DFT results

r2SCAN predicts that LiGaSeS (space group I2_12_12_1) (biaxially strained by +0.75% in the (001) plane) (remark: without LO-TO splitting) has a highest-frequency Γ mode without LO–TO splitting of 352 cm⁻¹.